When Pt3Sn(111) on a MoN-terminated MoN(11−20) (δ-MoN type) substrate is calculated with r2SCAN+rVV10, the work of separation is 3.09 J/m², the work of adhesion (at most twice the metal's surface energy) is 3.09 J/m², the contact angle is 35.8 degrees and the spacing is 2.09 Å.

When Na3OCl(100) grown on BaZrN2(001) is calculated with r2SCAN+rVV10 with HSE06 band edges, the valence offset (film less substrate) is -2.28 eV and the conduction offset (film less substrate) is -0.605 eV.

When a film of MgCl2(0001) on Na2PtO2(011), lattice match 2 is calculated with r2SCAN+rVV10, the work of separation is 0.242 J/m², the shortest distance across is 2.92 Å and the interface dipole is -0.0458 eV.

We ran r2SCAN+rVV10 with HSE06 band edges on Os(0001) on a Zr-terminated CaZrO3(010) (orthorhombic perovskite type) substrate and found that its electron barrier is 2.51 eV.

When LiN3 in C2/m is calculated with r2SCAN+rVV10, the shear modulus is 20 GPa and the Young's modulus is 52 GPa.

We ran r2SCAN+rVV10 on a film of Mg(10-11) on Ca2Ge(001) (remark: this method failed a lab check: work of separation) and found that its work of separation is 1.05 J/m².

When C2/m NbTe2(10-1) on C2221 Y3TaO7(010), fit 2 is calculated with r2SCAN+rVV10 (remark: this method failed a lab check: work of separation), the work of separation is 0.539 J/m².

We ran r2SCAN+rVV10 on a film of NiTe2(0001) on AcCl3(10-10) and found that its shortest distance across is 3.20 Å and its interface dipole is -0.171 eV.

When a film of AlAs(110) on Mg3P2(110) is calculated with r2SCAN+rVV10, the work of separation is 0.894 J/m², the shortest distance across is 2.36 Å and the interface dipole is 1.06 eV.

When a film of TiGa3(112) on Nb(100) is calculated with r2SCAN+rVV10, the work of separation is 3.45 J/m², the shortest distance across is 2.63 Å and the contact potential is 0.489 eV.

We ran r2SCAN+rVV10 on a film of RuS2(100) on t-HfO2(001) and found that its work of separation is 0.831 J/m², its shortest distance across is 2.22 Å and its interface dipole is -0.530 eV.

When CuZn(110) on a ZrO2-terminated BaZrO3(001) (cubic perovskite type) substrate is calculated with r2SCAN+rVV10 (remark: this method failed a lab check: a work of adhesion's change between two substrates), the work of separation is 0.980 J/m², the work of adhesion (at most twice the metal's surface energy) is 0.980 J/m² and the contact angle is 113 degrees.

We ran r2SCAN+rVV10 on a film of NiS(02-21) on Cu15Si4(110) and found that its work of separation is 2.17 J/m², its shortest distance across is 2.20 Å and its contact potential is 0.968 eV.

When a film of Ag(110) on InGaO3(11-20), lattice match 2 is calculated with r2SCAN+rVV10, the shortest distance across is 2.30 Å and the interface dipole is -0.155 eV.

We ran r2SCAN+rVV10 on a film of Ag(110) on InVO4(001), lattice match 2 and found that its shortest distance across is 2.20 Å and its interface dipole is -1.25 eV.

We ran r2SCAN+rVV10 on a film of Ir(110) on Ga2Te5(101) and found that its shortest distance across is 2.52 Å and its interface dipole is 0.0968 eV.